{"compound": "ZrRhCu intermetallic", "space_group": "Cmcm", "system": "(130) face", "method": "DFT-r2SCAN", "WF [eV]": 3.98}
{"compound": "SrCaZn intermetallic", "space_group": "P4/nmm", "system": "(105) face", "method": "DFT-r2SCAN", "WF [eV]": 2.79}
{"compound": "Li3ScIn4 intermetallic", "space_group": "R-3m", "system": "(11-23) face", "method": "DFT-r2SCAN", "WF [eV]": 3.80}
{"compound": "BHf5Sb3", "space_group": "P63/mcm", "system": "(10-10) face", "method": "DFT-r2SCAN", "WF [eV]": 4.09}
{"compound": "W3Mo intermetallic", "space_group": "Fm-3m", "system": "(211) face", "method": "DFT-r2SCAN", "WF [eV]": 4.23}
{"compound": "ThRhSi3", "space_group": "I4mm", "system": "(100) surface", "method": "DFT-r2SCAN", "WF [eV]": 3.93}
{"compound": "MnIr2 intermetallic", "space_group": "I4/mmm", "system": "(101) face", "method": "r2SCAN+rVV10", "WF [eV]": 4.65}
{"compound": "Sc3MgIn intermetallic", "space_group": "Cmcm", "system": "(001) face", "method": "DFT-r2SCAN", "WF [eV]": 3.64}
{"compound": "Hf5Ge3", "space_group": "I4/mcm", "system": "(101) surface", "method": "DFT-r2SCAN", "WF [eV]": 3.72}
{"compound": "Nd2SnTe (neodymium tin telluride)", "space_group": "I41/amd", "system": "(101) face", "method": "DFT-r2SCAN", "WF [eV]": 3.49}
{"compound": "Y4ZnS2", "space_group": "Cmcm", "system": "(023) surface", "method": "DFT-r2SCAN", "WF [eV]": 3.17}
{"compound": "VCo4Ga3", "space_group": "I4/mmm", "system": "(114) surface", "method": "DFT-r2SCAN", "WF [eV]": 4.81}
{"compound": "Ti4Rh3 intermetallic", "space_group": "R-3", "system": "(11-20) face", "method": "DFT-r2SCAN", "WF [eV]": 3.94}
{"compound": "Cu3RuO6 (copper ruthenium oxide)", "space_group": "R-3", "system": "(12-32) face", "method": "DFT-r2SCAN", "WF [eV]": 5.92}
{"compound": "Ho3Cd8", "space_group": "R-3m", "system": "(11-20) surface", "method": "DFT-r2SCAN", "WF [eV]": 4.08}
{"compound": "antiperovskite CEr3Tl", "system": "(110) face", "method": "DFT-r2SCAN", "WF [eV]": 2.38}
{"compound": "Fe5Ir intermetallic", "space_group": "Cmmm", "system": "(101) face", "method": "DFT-r2SCAN", "WF [eV]": 3.95}
{"compound": "Ca4In3Ge4 (calcium indium germanide)", "space_group": "C2/m", "system": "(11-2) face", "method": "r2SCAN+rVV10", "WF [eV]": 3.72}
{"compound": "La6HfO12 (lanthanum hafnium oxide)", "space_group": "R-3", "system": "(31-42) face", "method": "DFT-r2SCAN", "WF [eV]": 4.45}
{"compound": "Nb2O3 (niobium oxide)", "space_group": "C2/c", "system": "(310) face", "method": "DFT-r2SCAN", "WF [eV]": 3.82}
{"compound": "KCuMnSe3", "space_group": "P21/m", "system": "(011) surface", "method": "DFT-r2SCAN", "WF [eV]": 4.88}
{"compound": "Er2GaS (erbium gallium sulfide)", "space_group": "Cmcm", "system": "(010) face", "method": "r2SCAN+rVV10", "WF [eV]": 2.91}
{"compound": "NbW4 intermetallic", "space_group": "C2/m", "system": "(510) face", "method": "DFT-r2SCAN", "WF [eV]": 4.69}
{"compound": "Ti4CuN2 (titanium copper nitride)", "space_group": "Cmcm", "system": "(023) face", "method": "DFT-r2SCAN", "WF [eV]": 3.68}
{"compound": "CaNi5Si2", "space_group": "I4/mmm", "system": "(101) surface, no spin", "method": "DFT-r2SCAN", "WF [eV]": 4.13}
{"compound": "Fe3Al2Si4 (iron aluminum silicide)", "space_group": "Cmcm", "system": "(010) face, without spin polarization", "method": "DFT-r2SCAN", "WF [eV]": 3.90}
{"compound": "NbAu3 intermetallic", "space_group": "I4/mmm", "system": "(112) face", "method": "r2SCAN+rVV10", "WF [eV]": 4.90}
{"compound": "KSrN4 (potassium strontium nitride)", "space_group": "C2/m", "system": "(001) face", "method": "r2SCAN+rVV10", "WF [eV]": 1.90}
{"compound": "L21 GaNi2Sc", "system": "(110) face, without spin polarization", "method": "DFT-r2SCAN", "WF [eV]": 3.91}
{"compound": "CdTi3N2 (cadmium titanium nitride)", "space_group": "P63/mmc", "system": "(10-12) face", "method": "DFT-r2SCAN", "WF [eV]": 3.48}
{"compound": "Ba6AgO2 (barium silver oxide)", "space_group": "C2/c", "system": "(110) face", "method": "DFT-r2SCAN", "WF [eV]": 2.20}
{"compound": "Zr6MnZn5 intermetallic", "space_group": "Immm", "system": "(011) face, without spin polarization", "method": "DFT-r2SCAN", "WF [eV]": 3.73}